HSE06 gives anti-K2NiF4-type Ca$_4$Bi$_2$O a computed electronic band gap of 1.4 eV.
PBE gives Hf2Ni (I4/mcm) a density of 12.76 g/cc, a formation energy ΔE$_{cp}$ relative to the most competing phases of 5 meV/atom, a cohesive energy of 6.19 eV/atom and a density of states at the Fermi level of 0.92 per eV per atom.
r²SCAN gives NaTcF$_6$ (R-3) a density of 3.29 g/cc, a formation energy ΔE$_{cp}$ relative to the most competing phases of -80 meV/atom and a cohesive energy of 4.13 eV/atom.
HSE06 gives BaAgP (P6$_3$/mmc) an E$_f$ of -0.8 eV/atom.
PBE predicts that ScBe$_{12}$ (I4/mmm) has a volume per atom of 9 Å3/atom.
r2SCAN+rVV10 gives AuBrF (Ibam) a magnetic moment per atom of 0.0 μ_B/atom.
r2SCAN+U gives NaFeO$_2$ (I-42d) a formation energy ΔE$_{cp}$ relative to the most competing phases of 14 meV/atom.
PBE predicts that NaSrAlP2 (P21/c) has a density of 2.83 g/cc, a formation energy ΔE$_{cp}$ relative to the most competing phases of 11 meV/atom and a cohesive energy of 3.43 eV/atom.